MoI2 [Cmce] by B3LYP (remark: it relaxed far from the starting structure) => spin moment at the Mo site 0.00 μB